Cl-covered Ge(111), reaction GeCl2(g) + Cl* → GeCl3* (insertion in a surface bond) at a surface Ge atom, 1.25 nm² cell
functional: HSE06-D3(BJ)//r2SCAN+rVV10 with a CCSD(T) cluster correction
remark: not checked against measurements
activation energy from the adsorbed state: 1.19 eV
E_TS relative to separated reactants: 0.82 eV
activation energy of the reverse reaction: 1.07 eV
energetic span δE, max(E_j − E_i) with state j after state i: 1.19 eV

a (110) superlattice of perovskite BaTiO3 and BaZrO3, 3 and 1 cation planes in turn, stress-free, space group Pmm2, pseudocubic axes a ≤ b, single domain at 0 K and fixed strain
functional: r2SCAN+rVV10 with PBEsol's Born charges and ε∞
remark: this method missed its lab check; the cell is polar, so this may be a frozen ferroelectric's response
average total (electronic + ionic) dielectric constant: 130
static dielectric constant perpendicular to the layers: 145
static k-value in the a direction: 184
static permittivity ε_b: 184
c-axis static κ: 22.9